Ca–Hf pair (neutral atoms, isolated), lowest electronic state found, spin-unrestricted by scalar-relativistic ωB97M-V (remark: unlike r2SCAN's) -> twice the total spin projection (2S_z) at 1.1 Å 4, twice the total spin projection (2S_z) at 1.8 Å 0.00, twice the total spin projection (2S_z) at 2 Å 0.00, twice the total spin projection (2S_z) at 2.2 Å 0.00
S–Co pair (neutral atoms, isolated), lowest electronic state found, spin-unrestricted by scalar-relativistic r2SCAN -> twice the total spin projection (2S_z) at 0.2 Å 1, twice the total spin projection (2S_z) at 0.25 Å 1, twice the total spin projection (2S_z) at 0.3 Å 1, twice the total spin projection (2S_z) at 0.4 Å 1, twice the total spin projection (2S_z) at 0.45 Å 1, twice the total spin projection (2S_z) at 0.5 Å 1
Ar–Lu pair (neutral atoms, isolated), lowest electronic state found, spin-unrestricted by scalar-relativistic r2SCAN -> twice the total spin projection (2S_z) at 0.7 Å 1, twice the total spin projection (2S_z) at 0.8 Å 1, twice the total spin projection (2S_z) at 0.9 Å 1, twice the total spin projection (2S_z) at 1 Å 1, twice the total spin projection (2S_z) at 1.1 Å 3, twice the total spin projection (2S_z) at 1.2 Å 1
Ne–Re pair (neutral atoms, isolated), lowest electronic state found, spin-unrestricted by scalar-relativistic LDA (remark: unlike r2SCAN's) -> twice the total spin projection (2S_z) at 0.6 Å 1, twice the total spin projection (2S_z) at 1.2 Å 1
Lu–Bi pair (neutral atoms, isolated), lowest electronic state found, spin-unrestricted by scalar-relativistic r2SCAN -> twice the total spin projection (2S_z) at 0.45 Å 0.00, twice the total spin projection (2S_z) at 0.5 Å 2, twice the total spin projection (2S_z) at 0.6 Å 2, twice the total spin projection (2S_z) at 0.7 Å 2, twice the total spin projection (2S_z) at 0.8 Å 2, twice the total spin projection (2S_z) at 0.9 Å 2
Zn–Ir pair (neutral atoms, isolated), lowest electronic state found, spin-unrestricted by scalar-relativistic Hartree-Fock (remark: unlike r2SCAN's) -> twice the total spin projection (2S_z) at 1.6 Å 3, twice the total spin projection (2S_z) at 1.8 Å 3
Al–Xe pair (neutral atoms, isolated), lowest electronic state found, spin-unrestricted by scalar-relativistic r2SCAN -> twice the total spin projection (2S_z) at 2 Å 1, twice the total spin projection (2S_z) at 2.2 Å 1, twice the total spin projection (2S_z) at 2.4 Å 1, twice the total spin projection (2S_z) at 2.6 Å 1, twice the total spin projection (2S_z) at 2.8 Å 1, twice the total spin projection (2S_z) at 3 Å 1
an isolated pair of neutral Pd and Sb atoms, lowest electronic state found, spin-unrestricted by scalar-relativistic MP2 (remark: unlike r2SCAN's) -> twice the total spin projection (2S_z) at 1.6 Å 1
Al–Ge pair (neutral atoms, isolated), lowest electronic state found, spin-unrestricted by scalar-relativistic LDA (remark: unlike r2SCAN's) -> twice the total spin projection (2S_z) at 0.2 Å 1
Co–Os pair (neutral atoms, isolated), lowest electronic state found, spin-unrestricted by scalar-relativistic r2SCAN -> twice the total spin projection (2S_z) at 1.4 Å 1, twice the total spin projection (2S_z) at 1.5 Å 5, twice the total spin projection (2S_z) at 1.6 Å 5, twice the total spin projection (2S_z) at 1.8 Å 5, twice the total spin projection (2S_z) at 2 Å 5
Ru–Tl pair (neutral atoms, isolated), lowest electronic state found, spin-unrestricted by scalar-relativistic r2SCAN -> twice the total spin projection (2S_z) at 1.6 Å 1, twice the total spin projection (2S_z) at 1.8 Å 3, twice the total spin projection (2S_z) at 2 Å 3, twice the total spin projection (2S_z) at 2.2 Å 3, twice the total spin projection (2S_z) at 2.4 Å 3
an isolated pair of neutral Ga and Se atoms, lowest electronic state found, spin-unrestricted by scalar-relativistic r2SCAN -> twice the total spin projection (2S_z) at 2 Å 1
Cl–La pair (neutral atoms, isolated), lowest electronic state found, spin-unrestricted by scalar-relativistic r2SCAN (remark: spin-contaminated, so the true ground state's may differ) -> twice the total spin projection (2S_z) at 0.3 Å 0.00, twice the total spin projection (2S_z) at 0.8 Å 0.00, twice the total spin projection (2S_z) at 1.3 Å 0.00
Fe–Tl pair (neutral atoms, isolated), lowest electronic state found, spin-unrestricted by scalar-relativistic CCSD(T) (remark: unlike r2SCAN's) -> twice the total spin projection (2S_z) at 1.3 Å 5
Se–Zr pair (neutral atoms, isolated), lowest electronic state found, spin-unrestricted by scalar-relativistic PBE0 (remark: unlike r2SCAN's) -> twice the total spin projection (2S_z) at 1.6 Å 0.00, twice the total spin projection (2S_z) at 1.8 Å 0.00
Zn–Pb pair (neutral atoms, isolated), lowest electronic state found, spin-unrestricted by scalar-relativistic ωB97M-V (remark: unlike r2SCAN's) -> twice the total spin projection (2S_z) at 0.35 Å 4
V–Ge pair (neutral atoms, isolated), lowest electronic state found, spin-unrestricted by scalar-relativistic Hartree-Fock (remark: unlike r2SCAN's) -> twice the total spin projection (2S_z) at 1 Å 3, twice the total spin projection (2S_z) at 2 Å 1, twice the total spin projection (2S_z) at 2.2 Å 1
Ga–Tl pair (neutral atoms, isolated), lowest electronic state found, spin-unrestricted by scalar-relativistic r2SCAN -> twice the total spin projection (2S_z) at 0.4 Å 2, twice the total spin projection (2S_z) at 0.45 Å 0.00, twice the total spin projection (2S_z) at 0.5 Å 0.00, twice the total spin projection (2S_z) at 0.6 Å 0.00, twice the total spin projection (2S_z) at 0.7 Å 0.00, twice the total spin projection (2S_z) at 0.8 Å 0.00
P–V pair (neutral atoms, isolated), lowest electronic state found, spin-unrestricted by scalar-relativistic LDA (remark: unlike r2SCAN's) -> twice the total spin projection (2S_z) at 0.7 Å 2, twice the total spin projection (2S_z) at 0.8 Å 0.00, twice the total spin projection (2S_z) at 0.9 Å 2, twice the total spin projection (2S_z) at 1 Å 2, twice the total spin projection (2S_z) at 1.1 Å 2, twice the total spin projection (2S_z) at 1.2 Å 2
single gas-phase pair of neutral Tc atoms, lowest electronic state found, spin-unrestricted by scalar-relativistic Hartree-Fock (remark: unlike r2SCAN's) -> twice the total spin projection (2S_z) at 1.8 Å 0.00
Y–Pt pair (neutral atoms, isolated), lowest electronic state found, spin-unrestricted by scalar-relativistic r2SCAN -> twice the total spin projection (2S_z) at 1.4 Å 1, twice the total spin projection (2S_z) at 1.5 Å 1, twice the total spin projection (2S_z) at 1.6 Å 1, twice the total spin projection (2S_z) at 1.8 Å 1, twice the total spin projection (2S_z) at 2 Å 1
B–Sc pair (neutral atoms, isolated), lowest electronic state found, spin-unrestricted by scalar-relativistic Hartree-Fock (remark: unlike r2SCAN's) -> twice the total spin projection (2S_z) at 0.15 Å 0.00, twice the total spin projection (2S_z) at 0.2 Å 0.00, twice the total spin projection (2S_z) at 1.4 Å 4, twice the total spin projection (2S_z) at 1.5 Å 4, twice the total spin projection (2S_z) at 1.6 Å 4
La–Os pair (neutral atoms, isolated), lowest electronic state found, spin-unrestricted by scalar-relativistic r2SCAN -> twice the total spin projection (2S_z) at 1.5 Å 1, twice the total spin projection (2S_z) at 1.6 Å 1, twice the total spin projection (2S_z) at 1.8 Å 1, twice the total spin projection (2S_z) at 2 Å 1
Al–Nb pair (neutral atoms, isolated), lowest electronic state found, spin-unrestricted by scalar-relativistic r2SCAN -> twice the total spin projection (2S_z) at 1.8 Å 2, twice the total spin projection (2S_z) at 2 Å 6, twice the total spin projection (2S_z) at 2.2 Å 6, twice the total spin projection (2S_z) at 2.4 Å 6
Ca–Pb pair (neutral atoms, isolated), lowest electronic state found, spin-unrestricted by scalar-relativistic MP2 (remark: unlike r2SCAN's) -> twice the total spin projection (2S_z) at 1 Å 0.00
an isolated pair of neutral Mg and Ir atoms, lowest electronic state found, spin-unrestricted by scalar-relativistic r2SCAN -> twice the total spin projection (2S_z) at 1.4 Å 1, twice the total spin projection (2S_z) at 1.5 Å 1, twice the total spin projection (2S_z) at 1.6 Å 1, twice the total spin projection (2S_z) at 1.8 Å 1, twice the total spin projection (2S_z) at 2.2 Å 3
an isolated pair of neutral Be and Ar atoms, lowest electronic state found, spin-unrestricted by scalar-relativistic r2SCAN -> twice the total spin projection (2S_z) at 0.07 Å 4, twice the total spin projection (2S_z) at 0.1 Å 4, twice the total spin projection (2S_z) at 0.125 Å 2, twice the total spin projection (2S_z) at 0.15 Å 2, twice the total spin projection (2S_z) at 0.2 Å 2, twice the total spin projection (2S_z) at 0.25 Å 2
an isolated pair of neutral Li and Br atoms, lowest electronic state found, spin-unrestricted by scalar-relativistic Hartree-Fock (remark: unlike r2SCAN's) -> twice the total spin projection (2S_z) at 0.125 Å 2
Be–Os pair (neutral atoms, isolated), lowest electronic state found, spin-unrestricted by scalar-relativistic CCSD(T) (remark: unlike r2SCAN's) -> twice the total spin projection (2S_z) at 1 Å 0.00
Mn–Co pair (neutral atoms, isolated), lowest electronic state found, spin-unrestricted by scalar-relativistic r2SCAN -> twice the total spin projection (2S_z) at 0.6 Å 4, twice the total spin projection (2S_z) at 0.7 Å 4, twice the total spin projection (2S_z) at 0.8 Å 4, twice the total spin projection (2S_z) at 0.9 Å 2, twice the total spin projection (2S_z) at 1 Å 2, twice the total spin projection (2S_z) at 1.1 Å 2
an isolated pair of neutral S and Tl atoms, lowest electronic state found, spin-unrestricted by scalar-relativistic r2SCAN -> twice the total spin projection (2S_z) at 0.7 Å 1, twice the total spin projection (2S_z) at 0.8 Å 1, twice the total spin projection (2S_z) at 0.9 Å 1, twice the total spin projection (2S_z) at 1 Å 1, twice the total spin projection (2S_z) at 1.1 Å 1, twice the total spin projection (2S_z) at 1.2 Å 1
Sc–W pair (neutral atoms, isolated), lowest electronic state found, spin-unrestricted by scalar-relativistic MP2 (remark: less sure, as one determinant describes the pair poorly; unlike r2SCAN's) -> twice the total spin projection (2S_z) at 1.8 Å 1, twice the total spin projection (2S_z) at 2 Å 1